Computed values

According to r2SCAN, the (20-1) surface of La4N2Se2S (#12) (a half-occupied layer of S termination above La, from the bulk band edges) has an ionization energy of 4.75 eV.
According to HSE06, the (101) surface of Hf2Pd2InSb (I-42d) (ending in HfSb over Pd, from the bulk band edges) has an ionization energy of 4.21 eV.
According to r²SCAN+U, the (01-12) surface of delafossite CuFeO2 (#166) (O termination above CuFe, from the bulk band edges) has an ionization energy of 5.09 eV.
According to HSE06, the (10-10) surface of beta-NaCaAlF6 (F termination above F, F and Ca, from the bulk band edges) has an ionization energy of 11.01 eV.
According to r2SCAN, the (101) surface of Li5La5Si4N12 (#117) (LaN2 (out of LiLaSiN2) termination above LiN, from the bulk band edges) has an ionization energy of 3.65 eV.
According to HSE06, the (13-1) surface of CrP4 (C2/c) (ending in P over 2 P, from the bulk band edges) has an ionization energy of 5.24 eV.
At the HSE06 level, the (101) surface of C12H24Br2FeN24O6 (#2) (N (out of 4 N) termination above H (out of HN2), C, N (out of HNBr) and H, from the bulk band edges) shows an ionization energy of 5.63 eV.
At the r²SCAN+rVV10 level, the (01-1) surface of Pd2CrO6 (#2) (3 O termination above Pd2Cr, from the bulk band edges) shows an ionization energy of 7.75 eV.
According to r2SCAN, the (010) surface of Tb3InS6 (#58) (Tb termination above S and S, from the bulk band edges) (remark: 4f levels left out) has an ionization energy of 5.11 eV.
According to HSE06, the (001) surface of SrCaZn2F8 (I-4) (ending in 2 F over SrZn, from the bulk band edges) has an ionization energy of 9.95 eV.
According to r2SCAN, the (10-11) surface of delafossite CuRhO2 (a half-occupied layer of Cu termination above O, from the bulk band edges) has an ionization energy of 5.79 eV.
At the r2SCAN level, the (01-12) surface of delafossite CuTaN2 (N termination above CuTa, from the bulk band edges) shows an ionization energy of 5.04 eV.
According to HSE06, the (10-1) surface of Rb4Fe2O5 (C2/c) (ending in Rb over half a plane of O and Rb2Fe2O3, from the bulk band edges) has an ionization energy of 4.04 eV.
At the HSE06 level, the (210) surface of BaCu2S2 (Pnma) (ending in Cu over Cu and Ba, from the bulk band edges) shows an ionization energy of 4.26 eV.
At the r2SCAN level, the (110) surface of RbOH (#36) (H termination above O, from the bulk band edges) shows an ionization energy of 4.63 eV.
At the HSE06 level, the (01-1) surface of Y2V2O7 (#2) (O termination above 2 V, from the bulk band edges) shows an ionization energy of 5.90 eV.
At the HSE06 level, the (10-10) surface of Y3CuGeS7 (P63) (ending in half a plane of Cu over 2 S, from the bulk band edges) shows an ionization energy of 6.16 eV.
At the r2SCAN level, the (110) surface of Mg5SeS4 (I4/mmm) (ending in Mg5SeS4 over Mg5SeS4, from the bulk band edges) shows an ionization energy of 5.48 eV.
At the r²SCAN+U level, the (132) surface of Ti2VO5 (#15) (Ti2VO5 termination above Ti2VO5, from the bulk band edges) shows an ionization energy of 4.45 eV.
According to r²SCAN+rVV10, the (101) surface of Tl3BiCl6 (#84) (a half-occupied layer of Tl termination above Cl and Tl, from the bulk band edges) has an ionization energy of 6.45 eV.
At the HSE06 level, the (001) surface of LiSrP3O9 (#2) (O termination above O and Sr, from the bulk band edges) shows an ionization energy of 9.08 eV.
At the r2SCAN level, the (111) surface of Y2ScCrS6 (P21/c) (ending in S over 3 S, from the bulk band edges) shows an ionization energy of 6.32 eV.
According to HSE06, the (100) surface of FeNF2 (#12) (2 F termination above 2 Fe, from the bulk band edges) has an ionization energy of 6.64 eV.
According to r2SCAN, the (110) surface of CaMoO4 (#12) (O termination above O and Ca, from the bulk band edges) has an ionization energy of 7.06 eV.